Computed values

Within r2SCAN+rVV10, In4GeAs3 (I-42m, tetragonal) is found to have a mean atomic volume of 28.3 Å³ per atom.

Within DFT-r2SCAN, AgCu2Sc3Se6 (C2/m, monoclinic) is found to have a mean atomic volume of 21.4 Å³ per atom.

RhIr3S6 (P-1, triclinic) was studied in DFT-HSE06, where its mean atomic volume equals 15.6 Å³ per atom.

Sc4Ru3Al (Im-3m, cubic) was studied in DFT-r2SCAN, where its mean atomic volume equals 17.0 Å³ per atom.